Simulation summary

crystal, case, theory, remark, ΔE_seg from a substitutional site in bulk NiAl (negative = attractive) [eV]
P substituting for Ni at the Σ7 (321)[-111] symmetric tilt grain boundary in CsCl-type NiAl, "solute at the most compressed Ni site of the GB, 1 atom per 0.92 nm²", r2SCAN, not checked against measurements; the solute relaxes over 1 Å off that site, -1.15